First-principles data

Bi3O4I (P4/mmm) by DFT (PBEsol) => shear modulus (Hill average) 35.80 GPa, Young's modulus (Hill average) 91.16 GPa, elastic constant C11 145.1 GPa, elastic constant C12 78.07 GPa, elastic constant C13 34.87 GPa
Ti2NbV2Fe (C2/m, monoclinic) by PET-OMat-S (machine-learned potential) => shear modulus (Hill average) 53.91 GPa, Young's modulus (Hill average) 145.3 GPa, highest zone-centre vibration of the computed cell 376.6 cm⁻¹, energy of mixing from Ti2V3Fe and Ti2Nb3Fe in the R-3m structure 22.31 meV/atom, Poisson's ratio (Hill average) 0.347, longitudinal speed of sound in a polycrystal 6.058 km/s
LiTi2As3 (P-4m2) by PET-OMat-S (machine-learned potential) => shear modulus (Hill average) 40.36 GPa, Young's modulus (Hill average) 105.7 GPa, elastic constant C11 139.8 GPa, elastic constant C12 62.64 GPa, elastic constant C13 71.66 GPa, elastic constant C33 142.2 GPa
WPd3Cu2 (P4/mmm, tetragonal) by PET-OMAD-S (machine-learned potential) => shear modulus (Hill average) 78.10 GPa, Young's modulus (Hill average) 206.6 GPa, elastic constant C11 305.0 GPa, elastic constant C12 123.8 GPa, elastic constant C13 166.4 GPa, elastic constant C33 231.1 GPa
BaCaNi (P2_1/m, monoclinic) by GAM => shear modulus (Hill average) 5.78 GPa, Young's modulus (Hill average) 15.76 GPa, Poisson's ratio (Hill average) 0.364, longitudinal speed of sound in a polycrystal 2.734 km/s, transverse speed of sound in a polycrystal 1.265 km/s, elastic Debye temperature 128.2 K
Ca3BPO3 (P6_3/mmc, hexagonal) by DFT (PBEsol) => shear modulus (Hill average) 46.55 GPa, Young's modulus (Hill average) 114.3 GPa, elastic constant C11 165.7 GPa, elastic constant C12 45.84 GPa, elastic constant C13 31.79 GPa
ordered Sr0.5Ca0.5CuAs (P-3m1, trigonal) by DFT (r2SCAN) => shear modulus (Hill average) 47.80 GPa, Young's modulus (Hill average) 116.0 GPa, elastic constant C11 165.4 GPa, elastic constant C12 41.71 GPa, elastic constant C13 31.28 GPa, elastic constant C33 92.99 GPa
BeHgMnTe3 (Imm2, orthorhombic) by MACE-MPA-0 (machine-learned potential) (remark: not the ground state) => shear modulus (Hill average) 16.45 GPa, Young's modulus (Hill average) 43.65 GPa, Poisson's ratio (Hill average) 0.327, longitudinal speed of sound in a polycrystal 3.301 km/s, transverse speed of sound in a polycrystal 1.673 km/s, elastic Debye temperature 178.7 K
BeHg6Te7 (R3m, rhombohedral) by DFT (PBEsol) => shear modulus (Hill average) 14.60 GPa, Young's modulus (Hill average) 39.39 GPa, elastic constant C11 63.59 GPa, elastic constant C12 33.13 GPa, elastic constant C13 30.27 GPa, elastic constant C33 77.75 GPa
NbIr2 (Cmcm, orthorhombic) by MACE-MPA-0 (machine-learned potential) => shear modulus (Hill average) 137.9 GPa, Young's modulus (Hill average) 357.7 GPa, Poisson's ratio (Hill average) 0.297, longitudinal speed of sound in a polycrystal 5.322 km/s, transverse speed of sound in a polycrystal 2.860 km/s, elastic Debye temperature 379.9 K
KBiSTe (R3m, rhombohedral) by DFT-LDA => shear modulus (Hill average) 20.93 GPa, Young's modulus (Hill average) 52.73 GPa, elastic constant C11 70.82 GPa, elastic constant C12 21.08 GPa, elastic constant C13 23.64 GPa
ordered W0.5Mo0.5Si1.75Ge0.25 (I4mm, tetragonal) by PET-OMat-S (machine-learned potential) => shear modulus (Hill average) 155.3 GPa, Young's modulus (Hill average) 371.2 GPa, highest zone-centre vibration of the computed cell 421.6 cm⁻¹, energy of mixing from WMoGe4 and WMoSi4 in the P4/mmm structure 11.76 meV/atom, Poisson's ratio (Hill average) 0.195, longitudinal speed of sound in a polycrystal 7.032 km/s
Pt5Zn (Cmmm, orthorhombic) by MACE-MPA-0 (machine-learned potential) => shear modulus (Hill average) 66.71 GPa, Young's modulus (Hill average) 182.1 GPa, Poisson's ratio (Hill average) 0.365, longitudinal speed of sound in a polycrystal 4.078 km/s, transverse speed of sound in a polycrystal 1.881 km/s, elastic Debye temperature 254.2 K
HfAuCuAl (F-43m, cubic) by MACE-MPA-0 (machine-learned potential) => shear modulus (Hill average) 31.51 GPa, Young's modulus (Hill average) 87.62 GPa, elastic constant C11 150.3 GPa, elastic constant C12 124.8 GPa, elastic constant C44 56.81 GPa, Poisson's ratio (Hill average) 0.391
BaRuRhP2 (I-4m2, tetragonal) by MACE-MPA-0 (machine-learned potential) => shear modulus (Hill average) 46.53 GPa, Young's modulus (Hill average) 116.4 GPa, elastic constant C11 189.8 GPa, elastic constant C12 70.36 GPa, elastic constant C13 45.12 GPa, elastic constant C33 78.47 GPa
Cd3Hg3Se2S4 (Cm, monoclinic) by DFT (PBEsol) => shear modulus (Hill average) 15.44 GPa, Young's modulus (Hill average) 42.48 GPa, highest zone-centre vibration of the computed cell 280.3 cm⁻¹, Poisson's ratio (Hill average) 0.376, longitudinal speed of sound in a polycrystal 3.458 km/s, transverse speed of sound in a polycrystal 1.543 km/s